With r2SCAN, we obtain for Hf5N5O2 (C2/m) a mean distance from O to its 4 nearest neighbours of 2.166 Å.